First-principles data

Q: What does PBEsol+D3 give for InAl2As2Bi [Pm, monoclinic]?
A: The volume is 26.7 Å³/atom.

Task: estimate the PET-OMat-S (machine-learned potential) result for ScAuO2 [R-3m, rhombohedral].
Answer: volume 14.2 Å³/atom